Simulation summary

Compound	Space group	Method	Remark	Result
Hg4Cd30Te	P3	r2SCAN+rVV10	-	theoretical density 9.04 g/cc; signed distance to the hull of all other phases (positive above) 27 meV/atom; E_coh per atom 1.30 eV atom⁻¹; density of states at the Fermi level 0.23 per eV per atom
PNF2	Cmc21	DD-r2SCANH	-	calculated energy band gap 10.42 eV
tetragonal Hf₅Os₆Ga₂	I4/mmm	PBEsol	-	calculated energy band gap 0.00 eV
tetragonal Th₃₅N₃₆	P4/mmm	r2SCAN	-	shear modulus 84 GPa; E 219 GPa
trigonal ThCu₂P₂	P3̄m1	r2SCAN+rVV10	-	magnetization M 0.00 μ_B/atom
hexagonal Th₇CoCu₃Si₉	P6̄	r2SCAN	-	magnetization M 0.00 μ_B/atom
cubic K₂CuCrF₆	Fm3̄m	HSE06	the magnetic order is undecided	magnetization M 0.00 μ_B/atom
trigonal AlSi₁₂C₁₂NH	P3m1	r2SCAN+rVV10	-	magnetization M 0.00 μ_B/atom
tetragonal ordered Mg₀.₅Cd₀.₅GeP₂	I4̄	r2SCAN+rVV10	-	magnetization M 0.00 μ_B/atom
orthorhombic V₂Mo₃O₁₂	Pca2₁	r2SCAN+U	-	bulk modulus 57 GPa
CuMn6O13	P-1	r2SCAN+U	-	E_f -1.69 eV atom⁻¹
tetragonal Cs₂LiScAs₂	P4̄m2	r2SCAN+rVV10	-	shear modulus 17 GPa; E 43 GPa